Calculated properties

crystal, space group, functional, La 5d PDOS at E_F (states/eV/La atom), La 4f PDOS at E_F (states/eV/La atom), Ni 3d PDOS at E_F (states/eV/Ni atom), Pt 5d PDOS at E_F (states/eV/Pt atom)
orthorhombic La-Ni-Pt compound La2NiPt, Amm2, r2SCAN, 0.88, 0.088, 0.29, 0.12